First-principles data

[DFT-LDA] W3Rh5 in Amm2, at 6 gigapascals: density of states N(E) averaged over approximately EF ± 0.2 eV = 0.782 states/eV per atom
[r2SCAN meta-GGA] InBSb2 in P-4m2, -2% uniaxial strain along [100]: density of states N(E) averaged over approximately EF ± 0.2 eV = 0.092 states/eV per atom, strain energy per atom = 2.826 meV per atom, uniaxial stress (tension positive) = -1.655 GPa